4H-SiC (P6_3mc, hexagonal), gold substituting for silicon, 4H polytype, charge +1, spin 1, on the hexagonal site of Si, about Cs symmetry, nucleus: Si with 4 C at 1.86 to 1.88 Å, 1.86 Å from the atom with the most spin, mean of 2 alike by HSE (remark: the ground state is unsure; the isotropic part lacks core polarization) => isotropic ²⁹Si hyperfine coupling a 8.19 MHz, axial ²⁹Si hyperfine coupling b (A∥ = a + 2b) -0.20 MHz